First-principles data

[optB88-vdW] tetragonal Ga4Ge2SeS (I-4, #82) (remark: doubtful: the gap is so narrow that the bands may be crossed or inverted): calculated band-gap energy = 0.02 eV
[hybrid DFT (HSE06)] tetragonal VNb2HfC4(100) surface (I4/mmm, #139), 8.9 Å thick film: calculated band-gap energy = 0.00 eV
[hybrid DFT (HSE06)] orthorhombic Cu2Ti(010) surface (Cmcm, #63), 11.3 Å thick film: calculated band-gap energy = 0.00 eV
[vdW-DF2] Y2IrNiAl (Imm2), (100) surface, 8.3 Å film: calculated band-gap energy = 0.00 eV
[BEEF-vdW] monoclinic Pd7Sc3(100) surface (C2/m, #12), 21.1 Å thick film: calculated band-gap energy = 0.00 eV
[DFT (r2SCAN)] tetragonal InCo2Nb2(100) surface (P4/mbm, #127), 7.0 Å thick film: calculated band-gap energy = 0.00 eV
[HSE06+D3] Li2SeI6 (R-3), sheet, 3 layers: calculated band-gap energy = 2.55 eV
[optB88-vdW] hexagonal Pd6Sb2P(10-10) surface (P-62m, #189), 6.0 Å thick film: calculated band-gap energy = 0.00 eV
[WC] Rb2RuI6 (Fm-3m), (111) surface, 6.4 Å film: calculated band-gap energy = 0.00 eV
[DFT (LDA)] monoclinic Cu2Co (P2/m, #10): calculated band-gap energy = 0.00 eV
[hybrid DFT (HSE06)] cubic ZnCo2Si (Fm-3m, #225): calculated band-gap energy = 0.00 eV
[DFT (r2SCAN)] Fe4Ni5 (Immm), (010) surface, 13.2 Å film: calculated band-gap energy = 0.00 eV
[hybrid DFT (HSE06)] Bi2AuPtBa, thin (100)-oriented layer, ≈10-Å-thick layer with the outermost Bi substituted by As, indices in the ordered crystal's lattice basis: calculated band-gap energy = 0.00 eV
[hybrid DFT (HSE06)] hexagonal Ti3CrZr2 (P63/mmc, #194): calculated band-gap energy = 0.00 eV
[HISS] tetragonal RhV(110) surface (P4/mmm, #123), 3.8 Å thick film: calculated band-gap energy = 0.00 eV
[hybrid DFT (HSE06)] tetragonal NbTa4Ge3(001) surface (I4/mcm, #140), 11.4 Å thick film: calculated band-gap energy = 0.00 eV
[hybrid DFT (HSE06)] Ca3RhGa3Ge2 (P-62m), (10-10) surface, 17.8 Å film: calculated band-gap energy = 0.00 eV
[hybrid DFT (HSE06)] orthorhombic SnNi2Y2(010) surface (Immm, #71), 5.6 Å thick film: calculated band-gap energy = 0.00 eV
[DFT (r2SCAN)] V3B2 (P4/mbm), (100) surface, 5.7 Å film: calculated band-gap energy = 0.00 eV [experimental value: bulk V3B2 (P4/mbm): band gap = 0 eV (metallic, no gap)]
[HISS] LaInOSe2 (Aem2), (110) surface, 10.6 Å film: calculated band-gap energy = 2.92 eV
[hybrid DFT (HSE06)] monoclinic Cu3YLa2O6(110) surface (C2/m, #12), 7.2 Å thick film: calculated band-gap energy = 3.65 eV
[DFT-PBEsol] monoclinic BiIrSb(100) surface (P21/c, #14), 12.2 Å thick film: calculated band-gap energy = 0.00 eV
[hybrid DFT (HSE06)] monoclinic In2SrI4(100) surface (C2/m, #12), 6.1 Å thick film: calculated band-gap energy = 3.17 eV
[HISS] tetragonal Pd2Sc2Ca(100) surface (P4/mbm, #127), 7.8 Å thick film: calculated band-gap energy = 0.00 eV
[HSE03] TlHg, thin (110)-oriented layer, ≈11 Å thick, Hg → Mg substitution at the outermost Hg sites: calculated band-gap energy = 0.00 eV
[MGGAC] rhombohedral HfS2 (R-3m, #166), atomically thin sheet, 1 layer thick: calculated band-gap energy = 1.94 eV [experimental value: bulk HfS2 (C6): band gap = 1.96 eV (indirect)]
[DFT-PBEsol] orthorhombic YBaNO(010) surface (Pca21, #29), 8.4 Å thick film: calculated band-gap energy = 1.22 eV
[sX-LDA] tetragonal ordered In0.5Al0.5Bi(110) surface (I-42d, #122), 9.3 Å thick film: calculated band-gap energy = 0.61 eV
[hybrid DFT (HSE06)] monoclinic Ba2SiO4(010) surface (P21/m, #11), 11.4 Å thick film: calculated band-gap energy = 4.80 eV
[DFT-PBEsol] orthorhombic SnTi2(001) surface (Cmcm, #63), 6.6 Å thick film: calculated band-gap energy = 0.00 eV
[DFT-PBEsol] Bi2CaF8, thin (100)-oriented layer, slab thickness of about 8 Å, surface indexed in the ordered cell: calculated band-gap energy = 4.22 eV
[hybrid DFT (HSE06)] monoclinic TaTiO4(001) surface (P21/c, #14), 10.1 Å thick film: calculated band-gap energy = 1.96 eV